Relaxed structures from a DFT study of B on Te's site in Bi3SbTe6 (R-3m)

They can include metastable forms and reference structures, such as a clean host or a free molecule. Learned potentials proposed many of the starting structures, and made any amorphous part.

A periodic cell (BBi18Sb6Te35, charge -1), relaxed in r2SCAN+rVV10:
60
Lattice="-4.3691 -2.5225 -10.4233 8.7383 5.045 -10.4233 0 -15.1351 0" pbc="T T T"
Bi 4.294 -0.023 -18.794
Sb 4.334 -7.562 -18.745
Te 2.27 -6.294 -17.141
Te 4.384 -2.54 -17.047
Te 2.184 1.238 -17.026
Te 4.312 -9.916 -16.939
Te 0.122 -5.088 -14.36
Te 0.1 -12.697 -14.166
Te 6.522 -8.806 -14.193
Te 6.593 -1.298 -14.189
Te 2.196 -1.239 -14.198
Te 4.42 2.519 -14.25
Te 2.287 -8.779 -14.111
Te 4.431 -5.138 -14.146
Bi -2.132 -3.903 -12.672
Bi -2.057 -11.398 -12.614
Bi 2.276 -3.769 -12.643
Bi 6.556 3.761 -12.557
Bi 2.16 -11.399 -12.475
Bi 0.067 -7.558 -12.485
Bi 4.314 -0.053 -12.493
Bi 6.661 -3.798 -12.391
Sb 4.349 -7.56 -12.305
Sb -0.516 -0.856 -11.558
Te -2.2 -6.317 -10.466
Te 2.25 -6.319 -10.489
Te 6.607 1.277 -10.459
Te -2.18 -13.877 -10.4
Te -4.295 -10.1 -10.44
Te 0.035 -10.093 -10.432
Te 4.494 -10.082 -10.398
Te 6.605 -6.325 -10.385
Te -3.957 -2.53 -10.417
B -1.572 -2.513 -10.389
Te 4.371 -2.522 -10.45
Te 2.251 1.293 -10.344
Sb -0.523 -4.231 -9.265
Sb 4.339 -12.62 -8.506
Bi 6.643 -1.274 -8.516
Bi 0.072 -12.584 -8.358
Bi 2.132 -8.763 -8.357
Bi 4.301 -5.026 -8.366
Bi -2.09 -8.789 -8.26
Bi 6.524 -8.811 -8.246
Bi 2.289 -1.258 -8.192
Bi -2.095 -16.278 -8.142
Te -2.032 -3.888 -6.817
Te 2.315 -11.357 -6.694
Te 0.054 -7.465 -6.681
Te 4.462 0.099 -6.686
Te -2.213 -11.373 -6.646
Te 4.384 -7.531 -6.594
Te 2.202 -3.78 -6.643
Te 0.166 0.077 -6.471
Te -0.076 -2.71 -3.892
Te 0.034 -10.117 -3.846
Te 2.159 -6.285 -3.795
Te 2.35 1.348 -3.614
Bi -0.057 -12.588 -2.06
Sb -0.041 -5.084 -2.145

A periodic cell (BBi18Sb6Te35, charge -2, atomic moments summing to 0.5 μB), relaxed in r2SCAN+rVV10 with forces of up to 0.10 eV/Å left:
60
Lattice="-4.3691 -2.5225 -10.4233 8.7383 5.045 -10.4233 0 -15.1351 0" pbc="T T T"
Sb 4.387 -7.545 -18.804
Bi 4.317 -0.031 -18.801
Te 2.273 -6.293 -17.117
Te 4.322 -9.899 -16.964
Te 4.403 -2.544 -17.046
Te 2.194 1.235 -17.028
Te 0.126 -5.06 -14.339
Te 2.232 -1.223 -14.271
Te 6.553 -8.793 -14.178
Te 6.611 -1.297 -14.193
Te 4.431 2.533 -14.248
Te 0.093 -12.696 -14.14
Te 2.297 -8.768 -14.119
Te 4.351 -5.086 -14.075
Bi -2.147 -3.919 -12.702
Bi -2.065 -11.39 -12.585
Bi 2.16 -11.392 -12.472
Bi 0.076 -7.541 -12.474
Bi 2.116 -3.632 -12.526
Bi 4.325 -0.05 -12.535
Bi 6.565 3.774 -12.535
Bi 6.625 -3.807 -12.409
Sb 4.346 -7.516 -12.313
Sb -0.432 -1.024 -11.558
Te -2.212 -6.342 -10.495
Te 2.257 -6.312 -10.482
Te 6.609 1.268 -10.455
Te -4.302 -10.094 -10.439
Te 0.046 -10.093 -10.435
Te 4.497 -10.082 -10.396
Te 6.616 -6.324 -10.394
Te -4.008 -2.537 -10.418
B -1.629 -2.535 -10.391
Te 4.382 -2.51 -10.442
Te 2.247 1.289 -10.355
Te -2.167 -13.865 -10.346
Sb -0.498 -4.166 -9.283
Bi 6.615 -1.28 -8.474
Sb 4.329 2.489 -8.508
Bi 0.055 -12.589 -8.362
Bi 2.14 -8.766 -8.356
Bi -2.095 -8.785 -8.28
Bi 6.533 -8.821 -8.26
Bi 4.334 -5.014 -8.348
Bi 2.19 -1.34 -8.283
Bi -2.113 -16.259 -8.143
Te -1.993 -3.894 -6.831
Te 2.323 -11.37 -6.693
Te 0.057 -7.474 -6.689
Te 4.4 0.059 -6.734
Te -2.22 -11.362 -6.642
Te 4.398 -7.533 -6.599
Te 2.224 -3.796 -6.623
Te 0.154 0.052 -6.495
Te -0.083 -2.719 -3.883
Te 0.042 -10.115 -3.839
Te 2.173 -6.282 -3.781
Te 2.399 1.321 -3.623
Bi -0.006 -12.585 -2.056
Sb -0.017 -5.089 -2.099

A periodic cell (BBi18Sb6Te35, charge +5), relaxed in r2SCAN+rVV10 with forces of up to 0.14 eV/Å left:
60
Lattice="-4.3691 -2.5225 -10.4233 8.7383 5.045 -10.4233 0 -15.1351 0" pbc="T T T"
Sb 4.394 -7.456 -18.877
Bi 4.647 -0.049 -18.715
Te 2.171 -13.863 -17.498
Te 2.295 -6.238 -17.124
Te 4.447 -9.866 -16.984
Te 4.468 -2.46 -17.018
Te 4.433 -12.562 -14.304
Te 6.541 -8.684 -14.335
Te 0.096 -5.006 -14.258
Te 0.095 -12.615 -14.163
Te 2.309 -8.763 -14.171
Te 4.394 -5.035 -14.157
Te 2.218 -1.154 -14.161
Te 6.662 -1.16 -14.167
Bi 6.617 -11.297 -12.76
Sb 4.47 -7.427 -12.559
Bi -2.045 -3.809 -12.613
Sb 0.014 -15.112 -12.52
Bi 2.291 -11.293 -12.451
Bi -2.088 -11.347 -12.407
Bi 0.117 -7.559 -12.422
Bi 2.225 -3.676 -12.405
Bi 6.608 -3.663 -12.419
Bi 4.46 0.088 -12.45
Te -2.087 -6.254 -10.465
Te 6.637 -6.23 -10.474
Te -2.182 -13.886 -10.42
Te 2.142 -13.885 -10.358
Te 0.086 -10.069 -10.414
Te -4.331 -10.004 -10.417
Te 2.265 -6.297 -10.419
Te -0.017 -2.49 -10.416
Te 4.42 -2.431 -10.414
Te 4.656 -10.22 -10.286
Te 6.567 1.601 -10.285
B 5.523 -11.928 -9.03
Sb 0.097 -5.051 -8.459
Bi -0.178 -12.578 -8.379
Bi -2.107 -8.77 -8.411
Bi 2.263 -8.786 -8.392
Bi 4.447 -4.982 -8.418
Bi 2.111 -1.41 -8.376
Bi 6.622 -1.186 -8.392
Bi 6.633 -8.538 -8.291
Bi -2.139 -16.356 -8.17
Sb 3.697 -12.982 -8.192
Te -2.267 -11.268 -6.675
Te 0.102 -7.479 -6.702
Te 2.206 -3.873 -6.675
Te -0.001 -15.119 -6.565
Te 2.08 -11.328 -6.552
Te 4.448 -7.485 -6.594
Te -1.967 -3.806 -6.561
Te 4.326 -0.076 -6.558
Te 0.107 -2.585 -3.9
Te 2.333 -13.776 -3.809
Te 0.072 -10.005 -3.841
Te 2.19 -6.267 -3.733
Bi 0.037 -12.458 -2.199
Sb 0.158 -5.011 -2.128

A periodic cell (BBi18Sb6Te35, charge -3), relaxed in r2SCAN+rVV10:
60
Lattice="-4.3691 -2.5225 -10.4233 8.7383 5.045 -10.4233 0 -15.1351 0" pbc="T T T"
Bi 4.375 0.401 -19.273
Sb 4.347 -7.589 -18.775
Te 4.387 -10.082 -17.185
Te 2.204 1.273 -17.211
Te 2.224 -6.33 -17.057
Te 4.361 -2.415 -17.126
Te 0.007 -12.696 -14.212
Te 2.265 -8.808 -14.209
Te 4.37 -5.099 -14.21
Te 2.115 -1.213 -14.2
Te 6.61 -1.197 -14.215
Te 4.478 -12.543 -14.131
Te 6.551 -8.833 -14.055
Te -0.095 -4.982 -14.124
Bi -2.217 -11.384 -12.522
Bi 2.239 -11.372 -12.492
Bi 0.023 -7.558 -12.474
Sb 4.4 -7.556 -12.478
Bi 2.195 -3.776 -12.467
Bi 6.622 -3.797 -12.516
Sb -0.011 -0.005 -12.475
Bi 4.386 0.066 -12.498
Bi -2.342 -3.702 -12.221
Bi 6.859 3.956 -12.065
Te 2.178 -13.872 -10.427
Te -2.171 -13.824 -10.416
Te -0.002 -10.086 -10.424
Te 4.323 -10.08 -10.42
B 8.681 -10.058 -10.377
Te -2.159 -6.357 -10.434
Te 2.18 -6.304 -10.416
Te 6.521 -6.247 -10.418
Te 0.032 -2.525 -10.433
Te 4.373 -2.524 -10.428
Te 6.537 1.221 -10.426
Bi -2.467 -16.557 -8.762
Bi 6.834 -8.987 -8.775
Sb -0.026 -5.057 -8.364
Bi 2.142 -1.245 -8.362
Sb 4.395 2.535 -8.371
Bi -0.004 -12.675 -8.348
Bi -2.239 -8.824 -8.33
Bi 2.217 -8.819 -8.334
Bi 4.351 -5.096 -8.336
Bi 6.596 -1.229 -8.337
Te -2.191 -3.768 -6.786
Te 4.446 -7.616 -6.684
Te -0.11 -0.062 -6.717
Te -2.246 -11.409 -6.632
Te 2.257 -11.399 -6.635
Te -0.009 -7.503 -6.635
Te 2.09 -3.797 -6.636
Te 4.365 0.086 -6.646
Te 2.141 -6.277 -3.79
Te 0.005 -10.196 -3.728
Te -0.021 -2.527 -3.672
Te 2.161 -13.879 -3.646
Sb 0.023 -5.04 -2.069
Bi 0.014 -13.034 -1.558
Te 0 -7.564 -0.007

A periodic cell (BBi18Sb6Te35, charge -3), relaxed in r2SCAN+rVV10:
60
Lattice="-4.3691 -2.5225 -10.4233 8.7383 5.045 -10.4233 0 -15.1351 0" pbc="T T T"
Bi 4.383 0.064 -18.918
Sb 4.357 -7.599 -18.793
Te 2.201 -13.846 -17.183
Te 4.39 -10.092 -17.223
Te 2.242 -6.334 -17.059
Te 4.374 -2.446 -17.116
Te 0.021 -12.69 -14.215
Te 2.275 -8.801 -14.213
Te 4.382 -5.092 -14.208
Te 2.132 -1.206 -14.189
Te 6.625 -1.173 -14.206
Te 6.549 -8.834 -14.075
Te -0.091 -4.98 -14.139
Te 4.495 2.587 -14.122
Bi -2.202 -11.373 -12.525
Bi 2.263 -11.38 -12.51
Sb 4.407 -7.564 -12.483
Bi 0.028 -7.522 -12.504
Bi 2.142 -3.806 -12.517
Bi 6.625 -3.79 -12.518
Sb -0.016 -0.011 -12.481
Bi 4.393 0.054 -12.468
Bi 6.881 3.964 -12.064
Bi -2.515 -3.59 -12.017
Te 2.2 -13.858 -10.411
Te -2.154 -13.814 -10.43
Te -4.355 -10.077 -10.438
Te 0.011 -10.085 -10.419
Te 4.333 -10.075 -10.429
Te -2.145 -6.344 -10.41
Te 2.191 -6.3 -10.413
Te 6.53 -6.245 -10.425
Te 0.055 -2.519 -10.427
Te 4.382 -2.526 -10.418
Te 6.555 1.244 -10.4
Bi 6.929 -9.058 -8.874
Bi -2.52 -1.47 -8.838
Bi -2.168 -8.861 -8.399
Sb -0.009 -5.061 -8.365
Bi 6.532 -1.286 -8.4
Sb 4.383 2.517 -8.371
Bi 0 -12.681 -8.338
Bi 2.246 -8.816 -8.315
Bi 4.35 -5.116 -8.321
Bi 2.12 -1.236 -8.336
Te -0.107 -15.195 -6.71
Te 4.478 -7.624 -6.687
Te -2.152 -3.757 -6.743
Te -2.234 -11.404 -6.639
Te 2.269 -11.397 -6.625
Te 0.003 -7.505 -6.641
Te 2.106 -3.79 -6.629
Te 4.376 0.08 -6.644
Te 0.018 -10.146 -3.769
Te 2.136 -6.245 -3.783
Te 0.007 -2.497 -3.644
Te 2.186 1.255 -3.644
Sb 0.031 -5.019 -2.054
Bi 0.013 -12.914 -1.654
B 0.013 -14.993 -0.098

A periodic cell (BBi18Sb6Te35, charge -1), relaxed in r2SCAN+rVV10:
60
Lattice="-4.3691 -2.5225 -10.4233 8.7383 5.045 -10.4233 0 -15.1351 0" pbc="T T T"
Bi 4.396 -0.037 -18.853
Sb 4.34 -7.554 -18.847
Te 2.13 1.213 -17.185
Te 2.257 -6.397 -17.14
Te 4.35 -2.638 -17.105
Te 4.2 -10.047 -16.984
Te 0.029 -12.648 -14.292
Te 6.475 -8.843 -14.258
Te -0.054 -5.081 -14.345
Te 2.161 -1.257 -14.309
Te 2.221 -8.826 -14.159
Te 4.361 -5.151 -14.216
Te 6.58 -1.296 -14.163
Te 4.376 2.473 -14.243
Bi 2.091 -3.884 -12.722
Sb -0.008 -0.021 -12.741
Bi -2.192 -11.326 -12.61
Bi -0.018 -7.458 -12.577
Bi 6.641 3.697 -12.633
Bi 2.215 -11.375 -12.468
Bi 6.561 -3.828 -12.477
Sb 4.395 -7.603 -12.435
Bi 4.369 -0.05 -12.44
Te -0.03 -10.192 -10.471
Te 4.399 -10.126 -10.46
Te 6.547 -6.353 -10.485
Te -2.212 -6.327 -10.451
Te 2.144 -6.3 -10.489
Bi -4.118 -2.604 -10.5
Te 4.291 -2.564 -10.461
Te 2.175 1.23 -10.454
Te 6.565 1.243 -10.457
Te -2.153 -14.22 -10.434
Te -0.229 -2.441 -10.411
B -2.134 -1.33 -10.071
Bi 6.749 -8.944 -8.62
Bi -2.209 -8.778 -8.523
Bi 6.533 -1.317 -8.455
Sb 4.36 2.472 -8.455
Bi 0.013 -12.62 -8.388
Bi 2.243 -8.849 -8.448
Sb -0.033 -5.122 -8.449
Bi 4.359 -5.146 -8.416
Bi 2.135 -1.29 -8.427
Bi -2.169 -1.289 -7.628
Te -0.017 -7.526 -6.756
Te -2.252 -11.425 -6.727
Te 2.247 -11.368 -6.721
Te 4.323 -7.597 -6.673
Te 2.113 -3.852 -6.739
Te 4.39 0.017 -6.718
Te -2.14 -4.01 -6.534
Te 0.2 0.063 -6.384
Te -0.042 -10.078 -3.9
Te 2.106 -6.303 -3.828
Te 2.256 1.144 -3.788
Te 0.125 -2.616 -3.704
Bi 0.036 -12.705 -2.23
Sb 0.017 -4.982 -2.095
Te 0.002 -7.686 -0.022

A periodic cell (BBi18Sb6Te35, charge +3), relaxed in r2SCAN+rVV10:
60
Lattice="-4.3691 -2.5225 -10.4233 8.7383 5.045 -10.4233 0 -15.1351 0" pbc="T T T"
Sb 4.359 -7.504 -18.719
Bi 4.319 0.044 -18.555
Te 2.211 -6.258 -17.06
Te 2.104 -13.834 -16.962
Te 4.376 -9.876 -17.031
Te 4.311 -2.461 -16.977
Te 4.363 -12.516 -14.182
Te 6.451 -8.672 -14.166
Te -0.007 -4.951 -14.241
Te 6.303 -1.262 -14.224
Te 0.035 -12.647 -14.064
Te 2.303 -8.7 -14.067
Te 4.347 -5.055 -14.076
Te 2.099 -1.142 -14.087
Bi 6.499 -11.237 -12.56
Bi -2.142 -3.719 -12.6
Bi -2.095 -11.265 -12.467
Bi 0.019 -7.528 -12.499
Bi 2.198 -11.256 -12.369
Bi 2.171 -3.701 -12.381
Bi 6.531 -3.721 -12.393
Bi 4.317 0.06 -12.368
Sb 0.005 -15.078 -12.326
Sb 4.384 -7.476 -12.318
Te -2.498 -6.343 -10.556
Te 6.806 1.251 -10.504
Te -2.229 -13.787 -10.383
Te -0.004 -9.964 -10.387
Te 4.411 -10.035 -10.362
Te 2.142 -6.242 -10.373
Te 6.603 -6.231 -10.363
Te -0.095 -2.501 -10.393
Te 4.342 -2.476 -10.384
Te 2.168 -13.794 -10.34
Bi -0.052 -12.506 -8.425
Bi 6.679 -8.868 -8.432
Bi 2.253 -8.766 -8.379
Bi 4.393 -5.07 -8.381
Bi 2.116 -1.211 -8.4
Sb 4.309 -12.569 -8.268
Bi -2.159 -8.734 -8.309
Bi 6.478 -1.203 -8.322
Bi -2.177 -16.273 -8.244
Sb 0.024 -4.97 -8.235
Te 2.243 -11.33 -6.662
Te -0.039 -15.008 -6.626
Te -2.241 -11.269 -6.633
Te 4.57 -7.628 -6.623
Te 0.06 -7.45 -6.608
Te 2.132 -3.791 -6.645
Te 4.296 0.096 -6.625
Te -2.118 -3.701 -6.53
Te 2.664 -6.503 -4.099
Te -0.083 -2.279 -3.968
Te 0.014 -10.016 -3.784
Te 2.272 -13.727 -3.748
Sb 0.056 -5.034 -3.082
Bi 0.013 -12.45 -2.11
B -0.052 -4.915 -0.783
Te -0.006 -7.135 -0.099

A periodic cell (BBi18Sb6Te35, charge +3), relaxed in r2SCAN+rVV10:
60
Lattice="-4.3691 -2.5225 -10.4233 8.7383 5.045 -10.4233 0 -15.1351 0" pbc="T T T"
Sb 4.362 -7.507 -18.716
Bi 4.337 0.013 -18.563
Te 2.222 -6.252 -17.062
Te 2.11 -13.852 -16.96
Te 4.383 -9.868 -17.018
Te 4.307 -2.478 -16.986
Te 4.363 -12.53 -14.2
Te 6.43 -8.652 -14.176
Te -0.009 -4.955 -14.232
Te 6.254 -1.354 -14.198
Te 0.04 -12.644 -14.074
Te 2.287 -8.7 -14.064
Te 4.339 -5.071 -14.069
Te 2.093 -1.144 -14.082
Bi 6.497 -11.23 -12.59
Bi -2.132 -3.689 -12.601
Bi -2.102 -11.297 -12.417
Bi 2.204 -11.259 -12.382
Bi 0.023 -7.507 -12.441
Bi 2.169 -3.704 -12.382
Bi 6.512 -3.749 -12.369
Bi 4.327 0.05 -12.373
Sb 0.014 -15.065 -12.328
Sb 4.369 -7.487 -12.317
Te -2.499 -6.344 -10.589
Te 6.853 1.228 -10.567
Te -2.232 -13.826 -10.367
Te 0.004 -9.963 -10.386
Te 4.421 -10.047 -10.354
Te 2.16 -6.232 -10.357
Te -0.082 -2.487 -10.376
Te 4.329 -2.474 -10.379
Te 2.18 -13.791 -10.336
Te 6.602 -6.265 -10.347
Bi -0.05 -12.511 -8.434
Bi 2.234 -8.774 -8.394
Bi 6.602 -8.824 -8.35
Bi 4.397 -5.049 -8.386
Bi 2.121 -1.204 -8.392
Sb 4.307 -12.569 -8.271
Bi -2.163 -8.734 -8.325
Bi 6.488 -1.205 -8.344
Bi -2.148 -16.277 -8.223
Sb 0.029 -4.968 -8.235
Te 2.244 -11.33 -6.665
Te -0.03 -14.977 -6.614
Te -2.238 -11.264 -6.641
Te 4.524 -7.608 -6.623
Te 0.061 -7.453 -6.613
Te 2.133 -3.786 -6.641
Te 4.315 0.092 -6.628
Te -2.095 -3.721 -6.521
Te -0.043 -2.153 -3.962
Te 2.596 -6.479 -3.936
Te 0.009 -10.019 -3.764
Te 2.293 -13.7 -3.749
Sb 0.032 -5.009 -3.225
Bi 0.012 -12.462 -2.119
B -0.014 -4.936 -0.898
Te 0.005 -7.134 -0.142

A periodic cell (BBi18Sb6Te35, charge +2, atomic moments summing to 0.5 μB), relaxed in r2SCAN+rVV10:
60
Lattice="-4.3691 -2.5225 -10.4233 8.7383 5.045 -10.4233 0 -15.1351 0" pbc="T T T"
Sb 4.359 -7.501 -18.712
Bi 4.326 0.086 -18.619
Te 2.209 -6.253 -17.056
Te 2.12 -13.815 -16.982
Te 4.367 -9.888 -17.046
Te 4.295 -2.436 -17.001
Te 6.446 -8.67 -14.167
Te -0.033 -4.929 -14.207
Te 6.274 -1.289 -14.22
Te 0.038 -12.645 -14.064
Te 4.4 -12.501 -14.133
Te 2.294 -8.697 -14.063
Te 4.347 -5.049 -14.079
Te 2.091 -1.135 -14.085
Bi -2.114 -11.27 -12.46
Bi 6.595 -11.179 -12.492
Bi 0.012 -7.514 -12.491
Bi -2.213 -3.662 -12.528
Bi 2.21 -11.263 -12.37
Bi 2.162 -3.705 -12.387
Bi 6.535 -3.731 -12.393
Bi 4.317 0.066 -12.368
Sb 0 -15.068 -12.323
Sb 4.377 -7.473 -12.318
Te -2.493 -6.357 -10.56
Te 6.828 1.232 -10.537
Te -2.236 -13.786 -10.385
Te -0.009 -9.961 -10.38
Te 4.41 -10.025 -10.358
Te 2.143 -6.237 -10.369
Te 6.601 -6.232 -10.357
Te -0.079 -2.498 -10.379
Te 4.338 -2.475 -10.378
Te 2.163 -13.791 -10.34
Bi 6.738 -8.9 -8.507
Bi -0.062 -12.512 -8.431
Bi 2.259 -8.761 -8.383
Bi 4.403 -5.077 -8.383
Bi 2.107 -1.211 -8.389
Bi -2.233 -16.309 -8.307
Sb 4.319 -12.56 -8.255
Bi -2.163 -8.723 -8.295
Bi 6.482 -1.204 -8.331
Sb 0.023 -4.976 -8.217
Te -0.077 -15.017 -6.664
Te 2.242 -11.329 -6.665
Te 4.592 -7.64 -6.677
Te -2.24 -11.264 -6.628
Te 0.06 -7.453 -6.586
Te 2.134 -3.789 -6.639
Te 4.299 0.099 -6.62
Te -2.134 -3.697 -6.548
Te 2.685 -6.512 -4.071
Te -0.065 -2.246 -3.935
Te 2.262 -13.732 -3.75
Te 0.014 -10.049 -3.741
Sb 0.061 -5.038 -3.14
Bi 0.006 -12.559 -2.059
B -0.032 -4.933 -0.829
Te -0.003 -7.142 -0.097

A periodic cell (BBi36Sb12Te71, charge -2, atomic moments summing to 0.6 μB), relaxed in r2SCAN+rVV10:
120
Lattice="-4.3691 -12.6126 10.4233 -13.1074 2.5225 10.4233 -13.1074 -2.5225 -10.4233" pbc="T T T"
Te -15.367 -3.82 -6.708
Te -15.357 -6.29 -3.7
Te -10.9 -6.322 -3.662
Te -17.51 -2.586 -3.709
Te -8.73 -2.574 -3.71
Te -13.16 -2.539 -3.748
Bi -19.837 -1.324 -2.231
Bi -15.35 -8.864 -2.118
Sb -17.537 -5.059 -1.959
Sb -8.763 -5.05 -1.964
Bi -13.135 -5.039 -1.964
Bi -15.334 -1.271 -1.969
Bi -10.938 -1.26 -1.994
Bi -6.523 -1.265 -1.995
Te -19.645 -11.333 0.024
Te -17.462 -7.599 0.019
Te -8.768 -7.573 0.021
Te -15.33 -3.795 0.042
Te -10.945 -3.781 0.03
Te -6.584 -3.794 -0.001
Te -24.041 -3.744 0.01
Te -19.694 -3.745 -0.012
Bi -25.941 0 0.01
Te -13.134 -0.012 0.016
Te -8.754 -0.012 0
Te -4.343 -0.002 0.013
Te -15.288 -11.643 0.132
Te -13.151 -7.604 0.067
Te -17.548 -0.009 0.057
Bi -19.473 -13.944 1.824
Bi -24.067 -6.225 1.912
Bi -19.683 -6.285 1.981
Bi -26.228 -2.551 1.975
Sb -21.917 -2.572 1.985
Sb -4.364 -2.493 2.047
Bi -21.875 -10.14 2.08
Sb -17.549 -10.081 2.062
Bi -13.113 -10.105 2.095
Bi -15.338 -6.304 2.104
Bi -10.931 -6.3 2.065
Bi -6.562 -6.312 2.079
Bi -17.51 -2.511 2.095
Sb -13.132 -2.504 2.076
Bi -8.727 -2.516 2.088
Bi -15.326 -13.902 3.043
Te -24.134 -8.856 3.713
Te -19.652 -8.833 3.742
Te -21.875 -5.02 3.698
Te -15.396 -8.873 3.8
Te -10.884 -8.858 3.772
Te -6.615 -8.863 3.771
Te -26.242 -5.108 3.783
Te -17.541 -5.062 3.834
Te -8.752 -5.052 3.839
Te -13.134 -4.984 3.788
Te -4.382 -4.991 3.753
Te -19.775 -1.319 3.768
Te -15.268 -1.296 3.799
Te -11.003 -1.296 3.784
Te -6.502 -1.31 3.781
Te -21.891 -12.608 3.852
Te -17.796 -12.441 3.899
Te -24.018 -1.648 3.907
Te -12.881 -12.485 4.044
Te -24.111 -11.328 6.58
Te -26.217 -7.597 6.639
Te -13.1 -7.57 6.621
Te -4.384 -7.55 6.583
Te -10.975 -3.727 6.638
Te -17.48 -0.006 6.61
Te -8.862 0.024 6.575
Te -19.693 -11.315 6.745
Te -15.36 -11.318 6.695
Te -10.801 -11.287 6.74
Te -17.5 -7.651 6.694
Te -21.904 -7.595 6.656
Te -8.725 -7.637 6.701
Te -19.751 -3.756 6.692
Te -15.257 -3.758 6.671
Te -6.499 -3.748 6.709
Te -13.018 -0.045 6.68
Sb -26.306 -10.152 8.193
Bi -15.214 1.194 8.226
Bi -4.353 -10.189 8.294
Sb -13.124 -2.405 8.297
Bi -8.784 -2.408 8.306
Bi -21.935 -10.106 8.433
Sb -17.511 -10.108 8.443
Bi -13.114 -10.082 8.415
Bi -19.711 -6.332 8.396
Bi -15.296 -6.317 8.38
Bi -10.937 -6.28 8.395
Bi -6.556 -6.318 8.384
Bi -17.502 -2.535 8.391
Sb -8.714 -10.095 8.479
Bi -24.066 -6.348 8.457
Te -15.325 -8.854 10.413
Te -19.702 -8.85 10.436
Te -10.924 -8.839 10.418
Te -17.513 -5.065 10.41
Te -13.13 -5.085 10.426
Te -8.747 -5.053 10.408
Te -15.298 -1.249 10.396
Te -26.445 -12.473 10.547
Te -24.053 -8.83 10.519
B -28.348 -11.355 11.066
Sb -21.884 -7.605 12.435
Bi -24.115 -11.374 12.463
Bi -19.706 -11.362 12.47
Bi -15.295 -11.323 12.502
Bi -10.853 -11.318 12.532
Bi -17.488 -7.59 12.512
Sb -13.101 -7.527 12.454
Bi -15.285 -3.788 12.463
Te -21.862 -10.036 14.176
Te -13.139 -10.049 14.184
Te -15.262 -6.345 14.178
Te -17.496 -10.106 14.256
Te -19.696 -8.803 17.049
Te -15.245 -8.913 17.142

A periodic cell (BBi36Sb12Te71, atomic moments summing to 0.6 μB), relaxed in r2SCAN+rVV10:
120
Lattice="-4.3691 -12.6126 10.4233 -13.1074 2.5225 10.4233 -13.1074 -2.5225 -10.4233" pbc="T T T"
Te -15.416 -3.832 -6.674
Te -13.151 -2.554 -3.778
Te -8.724 -2.586 -3.764
Te -15.359 -6.278 -3.712
Te -17.498 -2.598 -3.72
Bi -15.365 -8.849 -2.159
Bi -19.792 -1.303 -2.205
Bi -10.953 -1.284 -2.066
Bi -6.544 -1.269 -2.069
Bi -13.117 -5.056 -1.984
Sb -8.754 -5.065 -2.003
Sb -17.542 -5.044 -1.972
Bi -15.318 -1.263 -1.985
Te -19.656 -11.34 -0.001
Te -17.461 -7.614 0.002
Te -13.128 -7.623 0.031
Te -15.309 -3.799 0.017
Te -10.923 -3.785 -0.017
Te -6.567 -3.768 -0.039
Te -19.69 -3.741 0.007
Te -13.105 -0.007 -0.021
Te -15.209 -11.656 0.094
Te -24.024 -3.714 0.05
Te -17.511 0.003 0.053
Bi -21.882 -10.02 1.947
Bi -24.01 -6.222 1.856
Bi -19.755 -13.858 2.016
Bi -19.635 -6.264 1.992
Bi -10.922 -6.302 2.016
Bi -6.555 -6.269 2.044
Sb -13.113 -2.51 2.045
Bi -8.74 -2.521 2.049
Sb -4.399 -2.509 1.986
Sb -17.535 -10.072 2.054
Bi -13.082 -10.115 2.089
Bi -15.309 -6.307 2.058
Bi -26.251 -2.608 2.1
Sb -21.862 -2.573 2.056
Bi -17.467 -2.516 2.075
Bi -15.309 -13.93 2.842
Te -21.851 -12.648 3.707
Te -24.094 -8.854 3.683
Te -19.633 -8.839 3.712
Te -6.563 -8.814 3.746
Te -26.243 -5.059 3.738
Te -21.843 -5.026 3.718
Te -13.117 -4.99 3.748
Te -4.378 -4.955 3.716
Te -10.988 -1.284 3.75
Te -6.519 -1.285 3.718
Te -15.371 -8.879 3.763
Te -10.848 -8.848 3.752
Te -17.492 -5.061 3.819
Te -8.751 -5.042 3.801
Te -19.707 -1.316 3.8
Te -15.243 -1.298 3.765
Te -17.725 -12.483 3.887
Te -12.905 -12.51 4.04
Te -24.004 -1.562 3.953
Te -4.382 -7.465 6.496
Te -24.056 -11.318 6.617
Te -6.591 -11.275 6.584
Te -21.856 -7.594 6.637
Te -8.725 -7.602 6.648
Te -13.095 -7.545 6.578
Te -10.979 -3.688 6.628
Te -17.455 0.018 6.579
Te -13.054 -0.035 6.625
Te -8.846 0.091 6.615
Te -19.634 -11.321 6.71
Te -15.351 -11.322 6.651
Te -10.819 -11.289 6.659
Te -26.204 -7.66 6.664
Te -17.467 -7.637 6.656
Te -23.983 -3.8 6.724
Te -19.707 -3.751 6.663
Te -15.237 -3.737 6.65
Te -6.524 -3.696 6.687
Bi -15.217 1.289 8.195
Sb -26.155 -10.112 8.335
Bi -13.118 -10.071 8.341
Bi -19.679 -6.331 8.347
Bi -15.283 -6.302 8.347
Bi -10.941 -6.262 8.34
Bi -6.523 -6.29 8.285
Sb -13.129 -2.393 8.275
Bi -8.804 -2.338 8.301
Bi -4.472 -10.162 8.392
Bi -21.849 -10.099 8.438
Sb -17.477 -10.096 8.416
Sb -8.751 -10.065 8.411
Bi -17.488 -2.507 8.364
Bi -24.024 -6.351 8.452
Bi -12.048 2.253 9.493
Te -13.122 -12.614 10.375
Te -8.725 -12.598 10.377
Te -19.651 -8.831 10.419
Te -15.296 -8.834 10.382
Te -10.909 -8.817 10.352
Te -21.843 -5.045 10.406
Te -17.487 -5.042 10.395
Te -13.113 -5.046 10.401
Te -8.731 -5.026 10.4
Te -15.286 -1.202 10.406
Te -23.995 -8.827 10.484
Te -26.187 -12.424 10.62
B -28.205 -11.397 10.854
Bi -10.937 -11.366 12.37
Sb -13.085 -7.519 12.408
Bi -15.32 -3.763 12.362
Bi -19.651 -11.347 12.458
Bi -15.281 -11.317 12.464
Sb -21.807 -7.568 12.473
Bi -17.447 -7.574 12.471
Bi -23.995 -11.342 12.56
Te -13.099 -10.023 14.132
Te -15.212 -6.331 14.131
Te -17.446 -10.085 14.227
Te -21.748 -9.979 14.22
Te -15.266 -9.111 17.436
